Task: estimate the AM05 result for Sb substituting for Sn in NiAs-type SnCu (P63/mmc) (1 in 16).
Answer: N(E) within ~0.4 eV of E_F 0.329 states/eV per atom

Q: What does r2SCAN meta-GGA give for neutral antisite Ir on the Mo sublattice (IrMo) in MoIr₂Co (I4/mmm, No. 139) (32-atom cell)?
A: The N(E) within ~0.4 eV of E_F is 0.713 states/eV per atom, the spin polarisation near the Fermi level is -17.75 %, the M_tot per cell is 15.73 μ_B and the largest atomic spin magnetic moment is 1.907 μ_B.

Task: estimate the BEEF-vdW result for Ga-site Si (SiGa) in Nb₃GaC₂ (P6₃/mmc, No. 194) (1 in 8).
Answer: N(E) within ~0.4 eV of E_F 0.326 states/eV per atom

Task: estimate the r2SCAN+SOC result for La₁₂AlSn₃ (P4/mmm, No. 123).
Answer: N(E) within ~0.4 eV of E_F 1.155 states/eV per atom

Q: What does HSE06 hybrid DFT give for Al-site Zn (ZnAl) (next to 6 Al and 8 Ru) in Ru₃PtAl₄ (Pmmm, No. 47) (1 in 16)?
A: The N(E) within ~0.4 eV of E_F is 0.330 states/eV per atom.

Q: What does HSE06 hybrid DFT give for Ge-site Ga (GaGe) (site 2 of 2) in ordered La₄Si₀.₅Ge₂.₅ (I-4, No. 82) (1 in 10)?
A: The N(E) within ~0.4 eV of E_F is 0.368 states/eV per atom.

Q: What does HSE06 hybrid DFT give for Cu-site Pd (PdCu) (6-fold site) in CuFeSb (R-3m, No. 166) (1 in 8)?
A: The N(E) within ~0.4 eV of E_F is 0.318 states/eV per atom, the spin polarisation near the Fermi level is -6.24 %, the M_tot per cell is 21.84 μ_B and the largest atomic spin magnetic moment is 2.917 μ_B.

Task: estimate the HSE06 hybrid DFT result for a neutral Cu interstitial (Cuᵢ) in InGa₂AlAs₄ (C2/m, No. 12) (32-atom cell).
Answer: N(E) within ~0.4 eV of E_F 0.246 states/eV per atom